Compound; Space group; Method; Maximum p-type thermoelectric figure of merit at 600 K (κ_L scaled from 300 K)
ordered Mg0.25Cd0.75Se; #215; derived from AMSET without the carriers' screening of phonons (r2SCAN's bands fitted to HSE06's, with spin-orbit coupling), and from the phonons' Boltzmann equation (r2SCAN+rVV10); 0.214
copper magnesium tin telluride (Cu2MgSnTe4); #121; derived from AMSET without the carriers' screening of phonons (r2SCAN's bands fitted to HSE06's, with spin-orbit coupling), and from the phonons' Boltzmann equation (r2SCAN+rVV10); 0.516